DFT results

r2SCAN+rVV10 predicts that β-phase Si3N4(0001) with 6.0 OH and 6.0 NH per square nanometre and O3 adsorbed on it (molecular adsorbate, areal density 0.67 nm⁻²) (remark: the gap nearly closes, so it's sensitive to the cell and method; the surface is metastable, as it has a lower form) has a smallest interatomic distance between non-bonded adsorbate O and surface H atoms of 2.41 Å and a largest O-O bond length change, adsorbed minus free molecule of 0.005 Å. r2SCAN+rVV10 gives adsorbed W(CO)6 on TMS-capped α-cristobalite SiO2(101), 2.4 O-TMS/nm² and 2.4 OH/nm² (molecular adsorbate, areal density 0.61 nm⁻²) (remark: one of several forms of this termination) a smallest interatomic distance between non-bonded adsorbate O and surface H atoms of 2.65 Å. r2SCAN+rVV10 gives trifluoroacetylacetone (enol) adsorbed on TiN(111), with a full layer of NH in the places of the next N (molecular adsorbate, areal density 1.08 nm⁻²) (remark: an idealized termination) a smallest interatomic distance between non-bonded adsorbate O and surface H atoms of 2.34 Å. r2SCAN+rVV10 predicts that Mo(CO)6 adsorbed on diamond(100)-(2×1), with one H on each dimer atom (coverage 0.99 per nm², intact) has a smallest interatomic distance between non-bonded adsorbate O and surface H atoms of 2.63 Å.